DFT results

[HSE06 on r2SCAN geometries] amorphous InGaZnO4, In atom (neighbours O at 2.08, 2.16, 2.17, 2.20, 2.25 and 2.32 Å; nearest metal Ga at 2.97 Å; 4.4 Å from the defect) at an O vacancy holding two H (charge +1; as two H on metals; the missing O was bonded to 2 In, 1 Ga and 1 Zn; nearest metals Ga at 2.1 Å, In at 2.2 Å, Zn at 2.3 Å, In at 2.5 Å and Zn at 3.2 Å) (remark: a learned potential made the glass; the structure isn't a minimum in HSE06; this form is never the stable one in HSE06): s-like net spin within the atom's PAW radius = -0.002 electrons, p spin population ρ_p inside the atom's PAW sphere = 0.004 electrons, local d spin magnetization in the PAW sphere = 0.005 electrons